First-principles data

Li2CrO3 (space group Fddd) / r²SCAN+U / formation energy from the elements -2.23 eV/atom
Cu2Ge2MoTe5 (space group P1), spin-unpolarized / r²SCAN+rVV10 / formation energy from the elements -0.12 eV/atom